Calculated properties

We ran PBEsol ΔSCF on r2SCAN+rVV10 geometries on a Cl atom (bonded to Hf; one of 4 alike) of intact adsorbed HfCl4 on α-cristobalite SiO₂(101) slab with a surface F density of 4.9 atoms/nm² (coverage 0.61 per nm²) (remark: not checked against measurements) and found that its Cl 2p3/2 core-level shift (CLS) from the line of Cl bound to Hf in gas-phase HfCl₄ is -0.82 eV.
When the reaction Ta(N(CH3)2)(NH)* → Ta(N(CH3)2)* + NH* on N-terminated ε-TaN(10-11) is calculated with RPBE//rev-vdW-DF2 (remark: this method puts whole depositions too far uphill), the ΔE_rxn (species adsorbed separately) is -0.15 eV.
We ran r2SCAN+rVV10 on the reaction O-H* + HfCp(OMe)3 → O-Hf(OMe)3* + CpH (HfCp(OMe)3 = (cyclopentadienyl)trimethoxohafnium) at a full inhibitor layer of bis(dimethylamino)dimethylsilane (bound by SiMe2(NMe2)2 + H* → SiC4H12N* + C2H7N; 1.7 per nm²), less one molecule per cell, on a-HfO₂ with a surface OH coverage of 6.7 per nm² (1.19 nm² cell) (remark: not checked against measurements; a higher saddle may lie on the way; one patch of a glass that a learned potential made) and found that its transition-state energy referenced to the reactants at infinite separation is -0.70 eV, its E_a from the adsorbed state is 1.34 eV and its increase in TS energy caused by the inhibitor, relative to the uninhibited surface, each at its best site is 0.96 eV.
When the point defect Siᵢ in ceria (CeO₂) (Fm-3m) is calculated with r2SCAN with HSE06 band edges + a polaron self-interaction correction (remark: r2SCAN misplaces the host's 4f levels; a lower state may be missing; an unsure finite-size correction; the host's gap may be too narrow), the (4+/3+) level relative to the valence band maximum is 2.90 eV and the (4+/3+) level's depth below the conduction band minimum is 0.73 eV.
When Sc on Ru's site in B2 RuAl (Pm-3m) is calculated with RPBE (remark: not checked against measurements), the principal value of the isotropic elastic dipole tensor, P (positive = expansive) is 11.1 eV.
We ran HSE06 ΔSCF on r2SCAN+rVV10 geometries on a C atom (in C9H24HfN3; bonded to 2 H, N and C; one of 3 alike) of the adsorbed product of the step Hf(NEtMe)4 → Hf(NEtMe)3* + NEtMe* on bare m-ZrO₂(-111) surface (coverage 0.75 per nm²) (remark: its lab check passed, but had no case like this; the product may have lower forms) and found that its C 1s core-electron binding energy (CEBE) from the adsorbate-free substrate's vacuum level on a scale anchored to one measured line is 290.77 eV.
We ran r2SCAN on r2SCAN+rVV10 geometries on the reaction Si-O + H2O → Si-OH + H-O of one molecule with one Si-O bond in amorphous carbon-doped silicon oxide (SiCOH) with a methyl/Si molar ratio of one third (represented by Si₃₀C₁₀O₅₅H₃₀) (at one 1.64 Å bond picked for a low transition state, with the attacked Si bonded to 3 O and 1 C, and the leaving O to 2 Si at an angle of 124° to the bond) (remark: not checked against measurements; the glass is a bond-switching model) and found that its insertion energy of the intact molecule from the gas phase to a site beside the bond in the empty glass is -0.35 eV.
When a perovskite SrTiO₃ supercell of 4 formula units with 2 Ti replaced by Y and 1 O removed (lowest arrangement found, stress-free, space group Pm) is calculated with r2SCAN+rVV10 (remark: not checked against measurements), the proportion of the valence band edge derived from oxygen states is 0.96, the normalized projection of the CBM onto Ti atoms is 0.56, the normalized projection of the CBM onto O atoms is 0.24 and the normalized projection of the CBM onto Sr atoms is 0.18.
When a neutral Li atom interacting with a neutral K atom in vacuum (lowest electronic state found) is calculated with scalar-relativistic r2SCAN, the E(next) − E(lowest) for the electron configurations found at R = 2.4 Å is 0.69 eV, the E(next) − E(lowest) for the electron configurations found at R = 2.6 Å is 0.80 eV and the E(next) − E(lowest) for the electron configurations found at R = 2.8 Å is 0.82 eV.
When a Ga atom (bonded to 4 O at 1.81 to 1.85 Å; 4.5 Å into the β-Ga2O3 from the interface) in a stack of β-Ga₂O₃(001) capped with amorphous SiO₂ is calculated with r2SCAN ΔSCF on HSE06 geometries (remark: atoms' shifts narrowly missed their lab check; one small model of the interface), the Ga 2p BE shift vs. the mean BE inside β-Ga₂O₃ is -0.26 eV.
We ran GGA-PBEsol on rutile TiO2 with 2 Al for Ti and 1 O vacancy in 8 formula units (lowest arrangement found, (101) film at +2% biaxial strain, space group P1, the ideal rutile cell's axes) (remark: not checked against measurements; the cell is polar, so this may be a frozen ferroelectric's response; undoped rutile TiO2 comes out much too soft; includes local shifts around the defects) and found that its ionic polarization calculated from formal charges is 16.6 μC/cm².
We ran RPBE on rescaled r2SCAN geometries on an excess fluorine atom in a-TiN (in one cell, at the highest saddle of the easiest endless path, with nearby atoms Ti 1.94, Ti 2.05, N 2.16, Ti 2.25 Å away, without zero-point energy) (remark: not checked against measurements; a cell of the glass isn't fully settled; for H in metallic glasses such barriers are mostly above the measured ones; a learned potential made the glass) and found that its per-atom permeation barrier relative to gaseous F₂ is -0.73 eV.
We ran one-shot HSE06 on r2SCAN+rVV10 orbitals and geometries on an unsupported w-GaN(0001) film (P6_3mc, 4 cation layers) (2×2 cell, with 3 × (F⁻ added on the positive face and H⁺ added on the negative face) per 35 Å² cell) (remark: not checked against measurements; rough, as the bare film leaves this phase) and found that its energy of reaction of the pristine film with HF, per charge pair formed on its faces (negative if exothermic) is -3.063 eV.
We ran r²SCAN on the 18 non-hydroxyl O atoms (those within 4 Å of the defect) at an O vacancy holding two H (charge +2; as one H on metal and a hydroxyl; the missing O was bonded to 1 In and 3 Zn; nearest metals Zn at 2.0 Å, Zn at 2.3 Å, Zn at 2.4 Å, In at 2.4 Å and Zn at 3.2 Å) in amorphous In-Zn oxide (In:Zn = 1:3) (remark: not checked against measurements; a learned potential made the glass; without the cell's charged background, about 0.2 eV higher per unit of positive charge) and found that its mean O 1s ΔBE (initial state, same atoms, defective minus defect-free) is 0.21 eV.
When an O atom (bonded to 1 In, 2 Ga and 1 Zn; 3.76 Å from the defect) at an O vacancy (charge 0; the missing O was bonded to 3 Ga; nearest metals Ga at 1.7 Å, Ga at 1.9 Å, Ga at 2.4 Å, Ga at 2.8 Å and Zn at 3.3 Å) in InGaZnO₄ (amorphous, quench rate = 3 K/ps) is calculated with r²SCAN (remark: such values missed their lab check; a learned potential made the glass), the C_Q(¹⁷O) is -3.58 MHz and the η (EFG) is 0.46.
When the reaction Ru(EtCp)2 → C14H17Ru* + H* (by C-H scission; Ru(EtCp)2 = bis(ethylcyclopentadienyl)ruthenium) at a full inhibitor layer of pyridine (bound by pyridine → C5H4N* + ½ H2; 4.7 per nm²) on clean W(110) (1.48 nm² cell, gas at 10 Pa) is calculated with transition-state theory on optB88-vdW//r2SCAN+rVV10 (remark: not checked against measurements; the inhibitors move aside, over an unknown barrier; with estimated vibrations), the activation energy for reaction out of the adsorbed state from the Arrhenius equation at 250 °C is 1.92 eV, the log10(k/s⁻¹) from the adsorbed state at 250 °C is -5.9, the base-10 logarithm of the reverse rate coefficient in s⁻¹ at 250 °C is 7.3 and the log10 of the fraction of impinging molecules that react at 250 °C is -16.6.